G-type lanthanum disilicate, v$_{O}^{0}$, μ_O at the O-rich limit by r2SCAN -> formation energy 5.40 eV
C$_{3}$O$_{6}$N$_{8}$ [P2$_{1}$2$_{1}$2, #18] by r2SCAN+rVV10 -> formation energy 0.17 eV per atom
olivine-type SmNaGeO$_{4}$ by HSE06 -> density 5.05 g/cm³, energy above competing phases -29 meV/atom; vs measured: SmNaGeO4 (Pna21): density = 5.13 g/cm³ (single crystal, X-ray density, X-ray diffraction)
Mn$_{4}$AgO$_{8}$ [Cm, #8] by HSE06 -> largest atomic moment 3.25 μB, magnetisation 0.08 T, lead of parallel spins over the best other order -18 meV per magnetic atom
dolomite-type SrSnB$_{2}$O$_{6}$ by HSE06 -> formation energy -2.50 eV per atom
orthorhombic antiperovskite Ca$_{3}$GeO [Pnma, #62] by r2SCAN -> density 3.32 g/cm³, energy above competing phases -21 meV/atom, cohesive energy 4.34 eV/atom
Ni$_{8}$FeLaGe$_{4}$ [Fmm2, #42] by r2SCAN -> density 8.52 g/cm³, energy above competing phases 54 meV/atom, cohesive energy 4.73 eV/atom, states at Fermi level 0.73 per eV per atom
WBa$_{3}$N$_{4}$ [Pbca, #61] by r2SCAN -> magnetic moment 0.00 μB per atom
Ni$_{2}$MgLa$_{2}$ [P4/mbm, #127] by r2SCAN -> shear modulus 21 GPa, Young's modulus 57 GPa
IrBa$_{2}$O$_{4}$ [I4/mmm, #139] by r2SCAN (remark: the magnetic order is undecided) -> magnetic moment 0.13 μB per atom
ScB$_{12}$ (scandium dodecaboride) [Fm$\bar{3}$m, #225] by PBEsol -> formation energy -0.22 eV per atom
Tm$_{2}$RaO$_{4}$ [Cmcm, #63] by r2SCAN (remark: 4f moments left out) -> magnetic moment 0.00 μB per atom
Pb$_{12}$Zr$_{36}$SiO$_{12}$ [P1, #1], spin-restricted by r2SCAN -> volume 18.8 Å³ per atom
YNi4P2 [P42/mnm], (100) surface by r2SCAN -> adsorption energy of whole NH3 in r2SCAN -1.16 eV
Ti$_{15}$Pb$_{8}$SiO$_{48}$ [Cm, #8] by B3LYP -> magnetic moment 0.00 μB per atom
alpha′-gallium(III) sulfide [Cc, #9] by r2SCAN -> depth of the self-trapped hole's level 0.62 eV, hole self-trapping energy 0.11 eV
double perovskite TaScCa2O6 by r2SCAN -> formation energy -3.50 eV per atom
GaAg$_{4}$Eu [P$\bar{6}$m2, #187] by r2SCAN -> formation energy -0.21 eV per atom
arsenopyrite-type cobalt diantimonide (100) surface by RPBE -> adsorption energy of H by RPBE -0.01 eV, adsorption energy of S by RPBE -0.203 eV, adsorption energy of H less that of S by RPBE 0.19 eV
Y3Te4 [C2/m], (001) surface by r2SCAN -> adsorption energy of whole CH4 in r2SCAN -0.20 eV
ZnSnB$_{2}$O$_{6}$ [R$\bar{3}$, #148] by r2SCAN -> density 5.20 g/cm³, energy above competing phases 12 meV/atom, cohesive energy 5.61 eV/atom
RhNiPr [Imma, #74] by r2SCAN -> adsorption energy of H by r2SCAN -1.14 eV
Hf$_{5}$Se$_{4}$ (210) surface [I4/m, #87] by r2SCAN -> work function 3.39 eV
Hf3TiIn2C2 [P3m1] by r2SCAN -> volume 17.0 Å³ per atom